Simulation summary

adsorbate-free Ni(111), surface Ni atom (bonded to 9 Ni, and to Mo of the adsorbate; 0.1 Å below the adsorbate-free surface's top heavy atom) beside reacted MoO2Cl2 (split into ClMoO2 (on Ni) and Cl (on Ni)), at a coverage of 1.20/nm² by RPBE ΔSCF on r2SCAN+rVV10 geometries (remark: its lab check passed, but had no case like this; other products may be lower; about the mean of a spin-split line) => core-level Ni 2p3/2 binding-energy shift (relative to the substrate's own line) 0.62 eV